Simulation summary

With WC, we obtain for Y2TaNbN4O2 in Pm (remark: doubtful: it includes the strain energy of another functional's geometry) an E_mix (ref. YNbN2O and YTaN2O, both Pmc21) of 0.463 meV atom⁻¹.